Calculated properties

formula; symmetry; system; method; remark; result
ordered Hf₀.₅Zr₀.₅SiSe; No. 74; -; PBE; -; calculated bandgap 0.00 eV
ZrNi5; F-43m; neutral Ni vacancy (6-fold site), 24-atom cell; r2SCAN; doubtful; "average DOS within approximately ±0.4 eV of the Fermi level 0.848 states/eV per atom; spin polarization around the Fermi energy -47.35 %"
ordered Ge₀.₅Si₀.₅C; No. 160; neutral silicon-on-carbon antisite defect (site 2 of 2), 28-atom simulation cell, with respect to the elemental phases; PET-OMat-S (machine-learned potential); -; E_f 1.30 eV
WMoS2Se2; -; Bi substituting for Se (next to 1 Mo and 2 W) in a sheet, 1 in 12; HSE06; -; "calculated widest gap in the density of states around E_F 1.151 eV; calculated HOMO-LUMO gap 0.703 eV; net spin magnetic moment per cell 1 μB; largest atomic spin magnetic moment 0.207 μB"